r-TiO₂ (rutile phase), (100) film clamped to the lattice of IrO2, space group Pnn2, the ideal rutile cell's axes, single domain at 0 K and fixed strain by PBEsol (remark: the same calculation in r2SCAN+rVV10 missed its lab check; the cell is polar, so this may be a frozen ferroelectric's response; undoped rutile TiO2 comes out much too soft) -> average total (electronic + ionic) dielectric constant 60.7, zero-frequency dielectric constant for E ⊥ film plane 73.9, static relative permittivity along the a axis 73.9, static κ along the b axis 68.7, static dielectric constant along c 39.4
tetragonal (P42/nmc) ZrO2 with Ba on 3.12% of the cation sites and compensating vacancies on 1.56% of the O sites, clamped to the polar phase's (001) plane at -1% biaxial strain, in its own lowest orientation, one quasi-random Zr31BaO63 cell by LDA (remark: the same calculation in r2SCAN+rVV10 missed its lab check; linear only in small fields) -> mean static dielectric constant at fixed strain 44.2, zero-frequency out-of-plane permittivity, strain-clamped, with in-plane fourfold axis 56.5, minimum principal static dielectric constant (clamped, constant strain) 22.5, intermediate principal clamped static permittivity ε^S 45.8, maximum principal static dielectric constant, strain-clamped 64.3
TiO₂ (anatase, 8 f.u. cell, 1 Si in place of Ti), epitaxial (001) film at 0% misfit strain, P4̄2m symmetry, undistorted anatase axes with a ≤ b, single-domain state at 0 K, strain held fixed by LDA (remark: the same calculation in r2SCAN+rVV10 missed its lab check) -> average total (electronic + ionic) dielectric constant 34.2, zero-frequency dielectric constant for E ⊥ film plane 23.8, static relative permittivity along the a axis 39.4, static κ along the b axis 39.4, static dielectric constant along c 23.8
(Al, Ta)-codoped t-Hf₀.₅Zr₀.₅O₂ (P42/nmc) with dopants on 3.12% and 3.12% of cation sites, respectively, cell and ions relaxed to zero stress, single Hf₁₅Zr₁₅AlTaO₆₄ SQS cell by PBEsol (remark: the same calculation in r2SCAN+rVV10 missed its lab check; the cell is held, and may deform if free; functionals disagree widely) -> mean static dielectric constant at fixed strain 65.1, minimum principal static dielectric constant (clamped, constant strain) 19.3, intermediate principal clamped static permittivity ε^S 64.1, maximum principal static dielectric constant, strain-clamped 112.0
Ca-substituted anatase TiO₂ with 1 Ca on the Ti sublattice and 1 vacancy on the O sublattice per 8 f.u., single-domain Cm phase, lowest-energy configuration sampled, clamped at its stress-free lattice, 0 K, parent anatase axes ordered a ≤ b by LDA (remark: the same calculation in r2SCAN+rVV10 missed its lab check; the anatase cell is probably only metastable; the cell is polar, so this may be a frozen ferroelectric's response) -> average total (electronic + ionic) dielectric constant 30.8, static relative permittivity along the a axis 39.7, static κ along the b axis 32.5, static dielectric constant along c 20.1
aluminum–gadolinium co-doped tetragonal Hf₀.₅Zr₀.₅O₂ (P42/nmc), on 6.25% and 6.25% of cation sites respectively, with 3.12% of O sites vacant as compensation, cell and ions relaxed to zero stress, single Hf₁₄Zr₁₄Al₂Gd₂O₆₂ SQS cell by HSE06 (remark: the same calculation in r2SCAN+rVV10 missed its lab check; the tetragonal cell is distorted, and is tetragonal only on average) -> mean static dielectric constant at fixed strain 26.9, minimum principal static dielectric constant (clamped, constant strain) 23.3, intermediate principal clamped static permittivity ε^S 26.8, maximum principal static dielectric constant, strain-clamped 30.8
tetragonal (P42/nmc) ZrO₂:Mg with Mg at a cation-site fraction of 3.12% and compensating V_O at an O-site fraction of 1.56%, cell and ions relaxed to zero stress, single Zr₃₁MgO₆₃ SQS cell by HSE06 (remark: the same calculation in r2SCAN+rVV10 missed its lab check) -> mean static dielectric constant at fixed strain 52.9, minimum principal static dielectric constant (clamped, constant strain) 19.2, intermediate principal clamped static permittivity ε^S 67.0, maximum principal static dielectric constant, strain-clamped 72.6
(110)-oriented SrTiO₃/BaTiO₃ perovskite superlattice, 1 and 3 cation planes in turn, stress-free, space group Pm, pseudocubic axes a ≤ b, single domain at 0 K and fixed strain by PBEsol (remark: the same calculation in r2SCAN+rVV10 missed its lab check; the cell is polar, so this may be a frozen ferroelectric's response; omits the quantum motion that keeps real SrTiO3 non-polar) -> average total (electronic + ionic) dielectric constant 78.8, static permittivity ε⊥ perpendicular to the layers 82.7, static relative permittivity along the a axis 69.3, static κ along the b axis 69.3, static dielectric constant along c 97.8